Simulation summary

* MnIr4Ga3 (space group I4/mmm, #139): r2SCAN energy of formation -0.49 eV per atom
* Nb14WMn (space group P4/mmm, #123): r2SCAN energy of formation 0.01 eV per atom
* YPt2In2 (space group P-3m1, #164): r2SCAN energy of formation -0.90 eV per atom
* Am2CmN3 (space group P-3m1): r2SCAN energy of formation -1.39 eV per atom
* Rh2HfSi (space group Cmcm, #63): r2SCAN energy of formation -1.03 eV per atom
* TbDyAg2O4 (space group P-3m1, #164): r2SCAN energy of formation -2.49 eV per atom
* La5Ag (space group Cm): r2SCAN energy of formation -0.08 eV per atom
* CuMoTeO6 (space group P2_12_12, #18): r²SCAN+U+rVV10 energy of formation -1.40 eV per atom
* C10H19NO (space group P2_1, #4): r²SCAN+rVV10 energy of formation -0.22 eV per atom
* YNi4B (space group P6/mmm, #191): r2SCAN energy of formation -0.46 eV per atom
* Ra2CaSeO6 (space group Fm-3m, #225): r2SCAN energy of formation -2.29 eV per atom
* YCu2GaAl (space group P4/nmm, #129): r2SCAN energy of formation -0.49 eV per atom
* AgBe4SbO7 (space group P6_3mc, #186): r2SCAN energy of formation -2.29 eV per atom
* BaZnMnSe3 (space group Cmcm, #63): r²SCAN+rVV10 energy of formation -1.35 eV per atom
* Sc5SbAs4 (space group I4/m, #87): r2SCAN energy of formation -1.47 eV per atom
* ZrMn4Al (space group F-43m, #216): r2SCAN energy of formation -0.13 eV per atom
* Ca3Th2ZrP6 (space group C2/m, #12): r2SCAN energy of formation -1.56 eV per atom
* Ba3TiTa2O9 (space group P-1): r²SCAN+U energy of formation -3.35 eV per atom
* TaFeNiRh (space group Pmmm, #47): r2SCAN energy of formation -0.32 eV per atom
* Ba2Pd3GaSn4 (space group P-4m2, #115): r2SCAN energy of formation -0.69 eV per atom
* Y2AgAu3Ga4 (space group P-4m2, #115): r2SCAN energy of formation -0.61 eV per atom
* SrC8 (space group P6/mmm, #191): r2SCAN energy of formation -0.06 eV per atom
* Ba2Zn2SnGe (space group P-6m2): r2SCAN energy of formation -0.60 eV per atom
* In12GaBi3 (space group P4/mmm, #123): r2SCAN energy of formation 0.05 eV per atom
* NaLiFeI5 (space group C2/c, #15): r²SCAN+U+rVV10 energy of formation -0.78 eV per atom
* Pt4Zn3Al (space group I4/mmm, #139): r2SCAN energy of formation -0.76 eV per atom
* KBe2ScCl8 (space group R-3, #148): r²SCAN+rVV10 energy of formation -2.06 eV per atom
* Tl2MnI5 (space group P1, #1): r²SCAN+U+rVV10 energy of formation -0.59 eV per atom
* BaFeP (space group P4/nmm, #129): r²SCAN+rVV10 energy of formation -0.74 eV per atom
* Sc7Rh2S2 (space group Imm2, #44): r2SCAN energy of formation -1.16 eV per atom
* LiRaRhF6 (space group P312, #149): r2SCAN energy of formation -2.90 eV per atom
* La8CoAg2 (space group C2/m): r2SCAN energy of formation -0.07 eV per atom